Calculated properties

1. the aqueous cleavage of the Si-N bond of Si(NHSiH3)(NH2)2-NHSiH3 (a cluster model of silicon nitride) by H2F3⁻, 3 further explicit waters, etchant at 1 mol/L, associative path: ωB97M-V/C-PCM//B3LYP-D4 (remark: this method missed its lab check; probably overstates the barrier, as another protonated group would leave first; ωB97M-V's Si-N barriers are far below those from measured etch rates) Gibbs energy of activation at 25 °C taken as the largest increase from the reactants or any preceding minimum 53.2 kJ mol⁻¹, log10(k_Eyring/s⁻¹) per bond at 25 °C with 1 mol/L etchant 3.5
2. α-cristobalite SiO2(101) surface with 4.9 single silanol groups/nm², reaction O-SiH2(NHtBu)* + MeOH → O-SiH2(OMe)* + tBuNH2 (co-reactant's ligand exchange; following O-H* + SiH2(NHtBu)2 → O-SiH2(NHtBu)* + tBuNH2; the grafted Si is bonded to one O of the surface), calculated in a cell of 1.63 square nanometers: r2SCAN+rVV10 energy of the slab's highest occupied state with respect to vacuum prior to reaction -6.45 eV, E_LUMO of the slab vs. vacuum (before the step) -1.18 eV, post-reaction HOMO level of the slab relative to E_vac (any gaseous by-product removed) -7.69 eV, energy of the slab's lowest unoccupied state relative to the vacuum level after reaction and removal of any gas-phase product -1.04 eV
3. amorphous In-Ga-O with In:Ga = 1:1, O atom (bonded to 1 In and 2 Ga; 3.90 Å from the defect) at interstitial H (charge -1; as H on metal; nearest metals Ga at 1.5 Å, In at 2.3 Å, Ga at 3.2 Å, In at 3.3 Å and Ga at 3.3 Å): LAK on r2SCAN geometries (remark: such values missed their lab check; a learned potential made the glass; usually not the lowest form at this charge) C_Q (e²qQ/h) of ¹⁷O 4.23 MHz
4. aqueous equilibrium [Ag(C2O4)(H2O)2]⁻ + C2O4²⁻ ⇌ [Ag(C2O4)2]³⁻ + 2 H2O, ligand, in any protonation state: oxalate: PBE0-D3(BJ)/SMD//B3LYP-D4 with no outer waters (remark: the same calculation in ωB97M-V/SMD missed its lab check; the method's mean absolute error on like measurements is 10.0 log units) log stability constant (log₁₀ K) at 25 °C 4.1
5. wurtzite ZnO (P63mc), Cu on Zn's site next to Li on Zn's site, charge 0, spin 1, about Cs symmetry, nucleus: Zn with 4 O at 1.95 to 2.04 Å, 3.23 Å from the atom with the most spin, mean of 2 alike: PBEsol on HSE06 geometries (remark: the isotropic part lacks core polarization) a_iso(⁶⁷Zn) -3.07 MHz, b(⁶⁷Zn) (hyperfine convention A∥ = a + 2b) -0.73 MHz
6. a-Hf2Si2O5N2, reaction Si-O + NH3 → Si-NH2 + H-O of one molecule with one Si-O bond, single representative site, bond length 1.59 Å, bond angle 129° at the leaving O, nearest neighbors 4 O for the attacked Si and 1 Si and 1 Hf for the leaving O: r2SCAN+rVV10 (remark: not checked against measurements; a learned potential made the glass; other bonds change too; the search is unsure in glasses with a metal) E(pre-reaction complex) − E(empty glass) − E(free molecule) 1.37 eV
7. surface reaction H2O2(ads) → 2 OH(ads) on Mo(110) with 2.3 EtCp per nm² coadsorbed, 1.75 nm² of surface per periodic cell: harmonic transition-state theory on rev-vdW-DF2 (remark: this method missed its lab check on clean surfaces' barriers; an adsorbed state may be short-lived; no saddle, as the path falls straight to the products) log10 k_fwd (s⁻¹) at 200 °C 12.5, log10 k_fwd (s⁻¹) at 300 °C 12.4, log10 k_fwd (s⁻¹) at 400 °C 12.3
8. OsAl (Pm-3m): RPBE on rescaled r2SCAN geometries (remark: not checked against measurements) area-normalized bulk ballistic conductance G_bal/A along [10-1] at 300 K 1.33 ×10¹⁵ S/m²